Calculated properties

Compound & Space group & Method & Result \\
\hline
Zn$_{3}$Ir$_{4}$Zr$_{2}$ & C2/m & r2SCAN & average Bader volume per Zr atom 12.0 Å3; average Bader volume per Ir atom 19.9 Å3; average Bader volume per Zn atom 11.8 Å3 \\
CuPd$_{3}$SrB & P6/mmm & r2SCAN & average Bader volume per Sr atom 17.6 Å3; average Bader volume per Pd atom 18.6 Å3; average Bader volume per Cu atom 15.3 Å3; average Bader volume per B atom 7.5 Å3 \\
Sn4O(PO4)2 & P21/c & r2SCAN & average Bader volume per Sn atom 23.7 Å3; average Bader volume per P atom 2.8 Å3; average Bader volume per O atom 15.3 Å3 \\
LaBa$_{3}$O$_{4}$ & Pmn2$_{1}$ & r2SCAN & average Bader volume per Ba atom 30.8 Å3; average Bader volume per La atom 23.1 Å3; average Bader volume per O atom 19.3 Å3 \\
ZnAu$_{2}$Ag$_{6}$ & C2/m & r2SCAN & average Bader volume per Ag atom 17.0 Å3; average Bader volume per Au atom 20.0 Å3; average Bader volume per Zn atom 12.2 Å3 \\
Zn$_{15}$Ru$_{2}$La$_{2}$ & R$\bar{3}$m & r2SCAN & average Bader volume per La atom 22.1 Å3; average Bader volume per Ru atom 18.2 Å3; average Bader volume per Zn atom 15.0 Å3 \\
Sn$_{4}$Sr$_{3}$Ba$_{2}$ & P2$_{1}$/c & r2SCAN & average Bader volume per Ba atom 33.1 Å3; average Bader volume per Sr atom 23.0 Å3; average Bader volume per Sn atom 53.0 Å3 \\
Os$_{3}$H$_{2}$C$_{8}$O$_{8}$S$_{2}$ & C2/c & r2SCAN+rVV10 & average Bader volume per Os atom 15.7 Å3; average Bader volume per H atom 8.1 Å3; average Bader volume per C atom 10.2 Å3; average Bader volume per O atom 19.2 Å3; average Bader volume per S atom 25.3 Å3 \\
SnIr$_{2}$Ba$_{2}$ & C2/c & r2SCAN & average Bader volume per Ba atom 26.3 Å3; average Bader volume per Ir atom 28.0 Å3; average Bader volume per Sn atom 26.8 Å3 \\
NaMnBr2Cl & Cmcm & r2SCAN+U+rVV10 & average Bader volume per Na atom 9.8 Å3; average Bader volume per Mn atom 12.0 Å3; average Bader volume per Br atom 34.4 Å3; average Bader volume per Cl atom 29.3 Å3 \\
BiAg$_{2}$La$_{5}$ & I4/mcm & r2SCAN & average Bader volume per La atom 29.0 Å3; average Bader volume per Ag atom 32.9 Å3; average Bader volume per Bi atom 44.9 Å3 \\
AlNa$_{2}$F$_{5}$ & Cmcm & r2SCAN & average Bader volume per Na atom 8.8 Å3; average Bader volume per Al atom 3.0 Å3; average Bader volume per F atom 16.3 Å3 \\
Zr$_{7}$Am$_{2}$O$_{16}$ & R$\bar{3}$ & r2SCAN & average Bader volume per Am atom 19.8 Å3; average Bader volume per Zr atom 10.1 Å3; average Bader volume per O atom 13.0 Å3 \\
WTiC$_{2}$ & R$\bar{3}$m & r2SCAN & average Bader volume per Ti atom 7.7 Å3; average Bader volume per W atom 11.1 Å3; average Bader volume per C atom 11.0 Å3 \\
HgNaCs$_{2}$Cl$_{5}$ & Cmc2$_{1}$ & r2SCAN+rVV10 & average Bader volume per Cs atom 37.5 Å3; average Bader volume per Na atom 9.8 Å3; average Bader volume per Hg atom 21.3 Å3; average Bader volume per Cl atom 34.8 Å3 \\
Zn$_{15}$Ag$_{4}$Pd & P4/mmm & r2SCAN & average Bader volume per Pd atom 17.7 Å3; average Bader volume per Ag atom 17.6 Å3; average Bader volume per Zn atom 13.5 Å3 \\
C11H11Br2NO5 & P-1 & r2SCAN+rVV10 & average Bader volume per C atom 8.4 Å3; average Bader volume per H atom 6.0 Å3; average Bader volume per O atom 14.5 Å3; average Bader volume per N atom 12.3 Å3; average Bader volume per Br atom 34.6 Å3 \\
Ni$_{3}$OF$_{5}$ & Pm & r2SCAN+U & average Bader volume per Ni atom 8.6 Å3; average Bader volume per O atom 12.5 Å3; average Bader volume per F atom 12.2 Å3 \\
Tl4HgCl6 & P4/mnc & r2SCAN+rVV10 & average Bader volume per Tl atom 28.5 Å3; average Bader volume per Hg atom 19.9 Å3; average Bader volume per Cl atom 28.6 Å3 \\
CoNbTi & Cmcm & r2SCAN & average Bader volume per Ti atom 11.0 Å3; average Bader volume per Nb atom 18.3 Å3; average Bader volume per Co atom 16.4 Å3 \\
LaSr$_{2}$Sb$_{2}$ & P$\bar{3}$m1 & r2SCAN+rVV10 & average Bader volume per La atom 26.7 Å3; average Bader volume per Sr atom 24.0 Å3; average Bader volume per Sb atom 56.0 Å3 \\
Rb2PmDySe4 & P2/m & r2SCAN+rVV10 & average Bader volume per Rb atom 28.2 Å3; average Bader volume per Pm atom 19.3 Å3; average Bader volume per Dy atom 16.8 Å3; average Bader volume per Se atom 38.6 Å3 \\
In$_{4}$Pd$_{2}$LaNa & Amm2 & r2SCAN & average Bader volume per Na atom 9.4 Å3; average Bader volume per La atom 23.6 Å3; average Bader volume per Pd atom 24.3 Å3; average Bader volume per In atom 25.5 Å3 \\
NiSrF$_{5}$ & C2/c & r2SCAN+U & average Bader volume per Sr atom 16.9 Å3; average Bader volume per Ni atom 7.1 Å3; average Bader volume per F atom 15.9 Å3 \\